First-principles data

The H interstitial in zinc-blende gallium antimonide was studied in r2SCAN+rVV10, where its r_min(H–Sb), charge state q = +1 equals 1.74 Å and its r_min(H–Ga), charge state q = -1 equals 1.63 Å.